First-principles data

We ran WC on Cu2Mg (space group I4/mmm) (ε_[100] = -1.5%, uniaxial) and found that its mean density of states in a window of roughly ±0.2 eV centred on EF is 0.308 states/eV per atom, its average vF is 10.52 10⁵ m/s and its uniaxial stress (tension positive) is -0.268 GPa.

We ran PBE on Ni3Cu (space group I4/mmm) (external pressure of 6 GPa) and found that its mean density of states in a window of roughly ±0.2 eV centred on EF is 1.173 states/eV per atom, its average vF is 2.212 10⁵ m/s, its electron spin polarization in an energy window around EF is -65.87 % and its max. atomic spin moment ms is 0.517 μ_B.

When InTiLa2O6 (space group R-3) is calculated with SevenNet-l3i5 (machine-learned potential) (remark: without LO-TO splitting), the maximum zone-center phonon frequency (no LO-TO splitting) is 473 cm^-1.

When GaN (space group P63/mmc) (starting from the P63/mmc structure) is calculated with LDA, the total energy per atom referenced to the wurtzite (B4) structure is 250.1 meV/atom.